Computed values

Crystal & Space group & System & Theory & Remark & Result \\
\hline
GeSiO$_{4}$ & C222$_{1}$ & - & PBE & - & lattice parameter a 7.164 angstrom; b-axis lattice constant 7.169 angstrom; unit cell dimension c 7.110 angstrom \\
Sr$_{2}$Cu$_{3}$O$_{5}$ & Immm & - & WC & doubtful & DOS near E$_{F}$ (about ±0.4 eV) 0.423 states/eV per atom \\
zirconium titanate (ZrTiO$_{4}$) & Pmn2$_{1}$ & (100) surface plane, 7.8 Å film & PBE+U & doubtful: it includes the strain energy of another functional's geometry & surface formation energy 0.5 J m-2 \\
BiSbS$_{3}$ & C2/m & two-dimensional (2D) nanosheet, 1 layer & PBE+D3(BJ) & - & ionization potential 6.1 eV \\